r2SCAN+U run on Co1 La4 Li1 O8 (Cmmm) finished: enthalpy of formation = -3.18 eV atom⁻¹
r2SCAN+U+rVV10 run on Cs2 F5 Mn1 (P4/mmm) finished: enthalpy of formation = -3.02 eV atom⁻¹
DFT (r2SCAN) run on TiP-type HfAs (P63/mmc) finished: enthalpy of formation = -1.15 eV atom⁻¹
HSE06+D3 run on Br1 I1 Sr1 (Pnma) finished: enthalpy of formation = -2.21 eV atom⁻¹
r2SCAN+U run on Mg1 Mo1 O4 V1 (C222₁) finished: enthalpy of formation = -2.47 eV atom⁻¹
r2SCAN+U run on CrVO3F (P21) finished: enthalpy of formation = -2.56 eV atom⁻¹
r2SCAN+U run on Co1 F2 O5 V2 (C2/m) finished: enthalpy of formation = -2.26 eV atom⁻¹
r2SCAN+rVV10 run on Br4 Li2 Mg1 (I4̄2m) finished: enthalpy of formation = -1.67 eV atom⁻¹
DFT (r2SCAN) run on Pd3 Y4 (C2/m) finished: enthalpy of formation = -0.80 eV atom⁻¹
DFT-PBE run on Au1 Ti4 Zn3 (Im3̄m) finished: enthalpy of formation = -0.20 eV atom⁻¹
DFT-PBE run on Al1 Nd1 O3 (R3̄c) finished: enthalpy of formation = -3.22 eV atom⁻¹ [experimental value: formation enthalpy -1794.1 kJ/mol (perovskite, 298 K)]
DFT-PBE run on Be1 C1 N2 (P4₁2₁2) finished: enthalpy of formation = -0.37 eV atom⁻¹
DFT (r2SCAN) run on Mn2Ni4InSn (I41/amd) finished: enthalpy of formation = -0.23 eV atom⁻¹
DFT (r2SCAN) run on B2 Be1 F8 (I4̄2d) finished: enthalpy of formation = -3.10 eV atom⁻¹
r2SCAN+rVV10 run on Cs2 O3 Te1 W1 (Cmc2₁) finished: enthalpy of formation = -1.95 eV atom⁻¹
r2SCAN+rVV10 run on I6 Te1 (P2₁/m) finished: enthalpy of formation = 0.04 eV atom⁻¹